wurtzite boron phosphide, at p = 2 GPa
functional: PBE+D3
hole effective mass (harmonic mean over directions): 0.371 m₀

fluorite-type strontium chloride
functional: r2SCAN+D3(BJ)
hole effective mass (harmonic mean over directions): 1.055 m₀

cubic B4SbP3 (space group P-43m)
functional: GGA-PBEsol
hole effective mass (harmonic mean over directions): 0.298 m₀
max. Γ phonon freq. (computed cell): 787.8 1/cm
mixing energy relative to BP and BSb in the F-43m structure: 115.0 meV/atom

InAl2As2Sb (space group I-4m2)
functional: GGA-PBE
hole effective mass (harmonic mean over directions): 0.106 m₀

rock-salt NaCl (space group Fm-3m), at 4 GPa
functional: GGA-PBE
hole effective mass (harmonic mean over directions): 1.196 m₀

monoclinic Mg3ZnSe4 (space group Cm)
functional: GGA-PBE
hole effective mass (harmonic mean over directions): 0.453 m₀
mixing energy relative to ZnSe and MgSe in the P63mc structure: 10.53 meV/atom

zincblende gallium phosphide (space group F-43m), biaxial ε∥ = -0.8%, (001) plane
functional: GGA-PBEsol
hole effective mass (harmonic mean over directions): 0.210 m₀
energy relative to the unstrained structure: 1.267 meV/atom
mean in-plane normal stress in the tension-positive convention: -1.167 GPa
measured: unstrained GaP (cubic, F-43m): hole mass = 0.6 m_e

antifluorite lithium selenide, at p = 4 GPa
functional: r2SCAN+SOC
hole effective mass (harmonic mean over directions): 0.568 m₀